| crystal | space group | case | measured | functional | remark | result |
|---|---|---|---|---|---|---|
| LaY₅As₃P₃ | Cm, monoclinic | - | - | DFT (PBEsol) | - | electronic density of states near the Fermi level (within about 0.4 eV) 0.142 states/eV per atom; mixing energy relative to LaY₅As₆ and LaY₅P₆ in the C2/m structure 4.720 meV per atom |
| FeCoTe₄ | P2/m, monoclinic | nanosheet, 1L | - | HSE12 | - | magnetization M 0.59 μ_B/atom |
| Ni₂Sn₂Sb | P2₁/m, monoclinic | - | - | DFT (r2SCAN) | - | lattice parameter a 5.168 Å; lattice parameter b 4.003 Å; c-axis lattice parameter 9.140 Å; theoretical density 8.409 g/cc; average nearest-neighbor distance 2.604 Å; conventional unit cell angle β 95.56 ° |
| (101) AgAlSe₂ surface | P4₂/m, tetragonal | slab thickness = 12.9 Å | bulk AgAlSe2 (chalcopyrite, I-42d): band gap 2.55 eV | DFT (r2SCAN) | - | calculated smallest valence-to-conduction band gap at the same k-point 2.870 eV |
| GaAl₅As₄Sb₂ | P2, monoclinic | - | - | DFT (r2SCAN) | - | lattice parameter a 5.843 Å; lattice parameter b 5.845 Å; c-axis lattice parameter 9.224 Å; conventional unit cell angle β 108.5 ° |
| 2H-TaSe₂ | - | N incorporated on the Se sublattice, site fraction 1/16 | - | OFR2 | doubtful: it includes the strain energy of another functional's geometry | substitution energy E_sub 0.48 eV |
| (010) Ga₃P₂As surface | Cc, monoclinic | slab thickness = 5.8 Å | - | hybrid DFT (HSE06) | - | average nearest-neighbor distance 2.361 Å; extent of the slab's atomic coordinates along the surface normal 4.473 Å; shortest interatomic contact 2.324 Å |
| ZnSnSi₂O₇ | C2/c, monoclinic | neutral Zn antisite on the Sn site, 44-atom host supercell | - | DFT (r2SCAN) | - | net spin magnetic moment per cell 2 Bohr magnetons; maximum local spin moment 0.253 Bohr magnetons |
| La5Ni2Al | Fmmm | - | - | DFT (r2SCAN) | - | electronic density of states near the Fermi level (within about 0.4 eV) 1.057 states/eV per atom |
| InGeO3 | P-31m | - | - | HLE17 | - | calculated largest eigenvalue gap in the neighborhood of the Fermi level 1.936 eV; calculated ε(lowest unoccupied) − ε(highest occupied) 1.936 eV |
| Ga₆AsSb₅ | C2, monoclinic | Zn incorporated on the Ga sublattice (next to 4 Sb), site fraction 1/24 | - | DFT (PBEsol) | doubtful | substitution energy E_sub 0.30 eV |
| V3C | Pnma | (010) surface, 13.1 Å film | - | r2SCAN+rVV10 | - | E_surf 3.56 J/m2 |
| Ga₄Al₃P₃As₄ | Cm, monoclinic | - | - | hybrid DFT (HSE06) | - | calculated largest eigenvalue gap in the neighborhood of the Fermi level 2.051 eV; calculated ε(lowest unoccupied) − ε(highest occupied) 2.051 eV |
| Zr4Co7Ge6 | Im-3m | neutral Co vacancy (4-fold site), 34-atom cell | - | DFT (r2SCAN) | - | electronic density of states near the Fermi level (within about 0.4 eV) 0.530 states/eV per atom |
| Ag₃Cu₂ | P4/mmm, tetragonal | Cd incorporated on the Ag sublattice (next to 12 Ag), site fraction 1/24 | - | DFT (r2SCAN) | - | electronic density of states near the Fermi level (within about 0.4 eV) 0.271 states/eV per atom |
| (101) Sc₄ZrAg surface | P4/mmm, tetragonal | slab thickness = 9.3 Å | - | DFT (r2SCAN) | - | E_surf 1.46 J/m2 |
| ScInSi₂O₇ | C2, monoclinic | - | - | r2SCAN+rVV10 | - | electron effective mass m* 0.54 mₑ |
| Y8BiTe4Se3 | R-3m | neutral Se interstitial, 32-atom cell, from the pure elements | - | PET-MAD-S 1.6 (machine-learned potential) | - | E_form 0.80 eV |
| Rb2ZrCl2I4 | C2/m | - | - | sX-LDA | - | calculated smallest valence-to-conduction band gap at the same k-point 2.561 eV |
| HfW₂TiO₈ | Cmm2, orthorhombic | H incorporated on the O sublattice (site 1 of 4), 6.25% H-doped | - | rSCAN | - | electronic density of states near the Fermi level (within about 0.4 eV) 0.330 states/eV per atom |
| Ti5Ta3C4 | R3m | neutral Ti vacancy (site 3 of 3), 24-atom cell | - | r2SCAN+SOC | doubtful: the average over energy may be far from the value at the Fermi level itself, and can even change the other way | electronic density of states near the Fermi level (within about 0.4 eV) 0.562 states/eV per atom |
| MnFe2Pd3Ni3 | R32 | - | - | hybrid DFT (HSE06) | - | electronic density of states near the Fermi level (within about 0.4 eV) 0.342 states/eV per atom; spin polarization near the Fermi level -39.88 %; maximum local spin moment 4.221 Bohr magnetons; mixing energy relative to FePdNi and MnPdNi in the P6̄m2 structure -33.96 meV per atom |
| Mo₂Ru₃Ni₃ | P6̄m2, hexagonal | - | - | DFT (PBEsol) | - | electronic density of states near the Fermi level (within about 0.4 eV) 0.822 states/eV per atom |
| Ni₄AlGe | Pmc2₁, orthorhombic | neutral Ge-site vacancy, 24-atom host supercell | - | DFT (PBEsol) | - | electronic density of states near the Fermi level (within about 0.4 eV) 0.706 states/eV per atom |
| Ir₂Rh | I4/mmm, tetragonal | - | - | DFT-LDA | - | V/N 13.6 Å³/atom |
| (110) Sc₃RhAu₂ surface | P4/mmm, tetragonal | slab thickness = 9.3 Å | - | DFT (r2SCAN) | doubtful | electronic density of states near the Fermi level (within about 0.2 eV) 0.639 states/eV per atom |
| LaLu₅N₆ | C2/m, monoclinic | - | - | PET-MAD-S 1.6 (machine-learned potential) | - | V/N 13.9 Å³/atom |
| C15 NbCr2 | Fd-3m | Bi substituting for Cr, 1 in 16 | - | DFT-LDA | - | electronic density of states near the Fermi level (within about 0.4 eV) 1.060 states/eV per atom |
| Zn5S2SeTe2 | I-4m2 | - | - | Stillinger-Weber (force field) | - | bulk modulus B 86 GPa |
| Ga7AlN5P3 | Pm | As substituting for N (site 1 of 5), 1 in 10 | - | DFT (r2SCAN) | - | substitution energy E_sub 0.85 eV |
| Ni5Cu | P-6m2 | (11-20) surface, 3.7 Å film | - | hybrid DFT (HSE06) | - | calculated band gap 0.00 eV |
| PdNiZn₅ | P4/mmm, tetragonal | neutral Ni-site vacancy, 28-atom host supercell | - | r2SCAN+rVV10 | - | electronic density of states near the Fermi level (within about 0.4 eV) 0.335 states/eV per atom |